First-principles data

(100) BaMg4Sn2 surface (space group P42/mnm), top layer half a layer of Ba, then Mg / r²SCAN / isotropic part of the surface stress tensor (positive for tension) 0.0 N/m
Tl3PS4 (space group Pnma), (011) surface, ending in S over S / r2SCAN+rVV10 / isotropic part of the surface stress tensor (positive for tension) 0.5 N/m
(100) SrZn2Sn2 surface (space group P21/m), top layer Zn, then SrZnSn / r²SCAN / isotropic part of the surface stress tensor (positive for tension) 1.0 N/m
(100) NbCoB2 surface (space group Pnma), top layer half a layer of Co, then Nb, B, B, B, B, Nb, 2 Co and Nb / r²SCAN / isotropic part of the surface stress tensor (positive for tension) 3.0 N/m
MgNi2O3(O2) (space group Cmcm), (001) facet, top layer O, then Ni / r²SCAN / isotropic part of the surface stress tensor (positive for tension) 1.6 N/m
(100) La2MgCu2 surface (space group P4/mbm), top layer half a layer of Mg, then Cu / r²SCAN / isotropic part of the surface stress tensor (positive for tension) 0.4 N/m
(111) antiperovskite Fe3PdN surface, top layer half a layer of N, then Fe3Pd / r²SCAN / isotropic part of the surface stress tensor (positive for tension) 1.7 N/m
(021) TmNiGa2 surface (space group Cmcm), top layer Tm, then Ga / r²SCAN / isotropic part of the surface stress tensor (positive for tension) 2.2 N/m
(111) B2 nickel monosilicide surface (space group Pm-3m), top layer half a layer of Si, then Ni / r²SCAN / isotropic part of the surface stress tensor (positive for tension) 4.6 N/m
Cs2NaCoF6 (space group C2/m), (100) surface, ending in Cs over F / r2SCAN+U / isotropic part of the surface stress tensor (positive for tension) 0.3 N/m
(110) Gd2Ir3Al9 surface (space group Cmcm), top layer Al, then GdIr2Al5 / r²SCAN / isotropic part of the surface stress tensor (positive for tension) 2.6 N/m
(01-12) BaSn2Sb2 surface (space group R-3m), top layer Sn, then Sb / r2SCAN+rVV10 / isotropic part of the surface stress tensor (positive for tension) 0.2 N/m
(100) LaRuBN surface (space group P4/nmm), top layer LaRuBN, then LaRuBN / r²SCAN / isotropic part of the surface stress tensor (positive for tension) 2.1 N/m
(100) CuAs2 surface (space group P21/c), top layer Cu, then As / r²SCAN / isotropic part of the surface stress tensor (positive for tension) -0.4 N/m
(110) CoSn2O5 surface (space group Cmcm), top layer 2 O, then O / r2SCAN+U / isotropic part of the surface stress tensor (positive for tension) 1.1 N/m
(010) Sc6Se5S surface (space group C2/m), top layer 2 Se, then 2 Sc / r²SCAN / isotropic part of the surface stress tensor (positive for tension) 1.4 N/m
(001) Sr5AgGa2 surface (space group I4/mcm), top layer half a layer of Ag, then 2 Sr / r²SCAN / isotropic part of the surface stress tensor (positive for tension) -0.7 N/m
(0001) trigonal lutetium(III) hydride surface, top layer 3 H, then H / r²SCAN / isotropic part of the surface stress tensor (positive for tension) 1.6 N/m
(111) HfGe surface (space group Fm-3m), top layer half a layer of Hf, then Ge / r²SCAN / isotropic part of the surface stress tensor (positive for tension) -0.2 N/m
(20-1) La2Y3Ni2 surface (space group C2/m), top layer La, then Y / r²SCAN / isotropic part of the surface stress tensor (positive for tension) 0.1 N/m
(10-10) Ca2PdGe3 surface (space group P6/mmm), top layer half a layer of Ca, then PdGe / r²SCAN / isotropic part of the surface stress tensor (positive for tension) -0.6 N/m
(010) Fe3Pd2Pt surface (space group Cmmm), top layer FePd, then FePt / r²SCAN / isotropic part of the surface stress tensor (positive for tension) 1.4 N/m
(110) Ag3Sn surface (space group Fm-3m), top layer Ag3Sn, then Ag3Sn / r²SCAN / isotropic part of the surface stress tensor (positive for tension) 1.9 N/m
(011) LaCo5 surface (space group Imma), top layer half a layer of Co, then La / r²SCAN / isotropic part of the surface stress tensor (positive for tension) 2.0 N/m
tungstic oxide (WO3) (space group Pbcm), (001) facet, top layer half a layer of O, then WO2 / r²SCAN / isotropic part of the surface stress tensor (positive for tension) 4.9 N/m
(010) CuTi(PO4)2 surface (space group P21/m), top layer O, then O and CuTiP2O4 / r²SCAN / isotropic part of the surface stress tensor (positive for tension) -0.1 N/m
K3Ag2F7 (space group Ccce), (110) surface, ending in F over F, K and F / r²SCAN / isotropic part of the surface stress tensor (positive for tension) 0.4 N/m
(100) CoGa3 surface (space group P42/mnm), top layer half a layer of Ga, then CoGa2 / r²SCAN / isotropic part of the surface stress tensor (positive for tension) 1.8 N/m
(100) Ru4Al3B2 surface (space group P4/mmm), top layer half a layer of Ru2Al, then Al / r²SCAN / isotropic part of the surface stress tensor (positive for tension) 0.0 N/m
Zr4CuSi4 (space group C2/m), (010) surface, ending in Zr4CuSi4 over Zr4CuSi4 / r²SCAN / isotropic part of the surface stress tensor (positive for tension) 1.6 N/m
(10-10) TbPdAl surface (space group P-62m), top layer Tb, then Pd / r²SCAN / isotropic part of the surface stress tensor (positive for tension) 1.0 N/m
(111) D03 Fe3Ga surface, top layer half a layer of Fe, then Fe and Ga / r²SCAN / isotropic part of the surface stress tensor (positive for tension) -0.3 N/m